[the study of doping limits (r2SCAN+rVV10, against HSE06's band edges)] barium zinc phosphide Ba2ZnP2 (space group Ibam, #72): n-type doping limit below the CBM = 0.07 eV, E_F − E_V at the p-type doping limit = -0.17 eV
[the study of doping limits (r2SCAN, against HSE06's band edges)] lead tin oxide PbSnO4 (space group Cmmm, #65): n-type doping limit below the CBM = -2.43 eV